Calculated properties

Cu2Al3 (P-3m1) was studied in PET-OMAD-S (machine-learned potential) (remark: without LO-TO splitting), where its highest optical phonon frequency at Γ equals 343 cm^-1.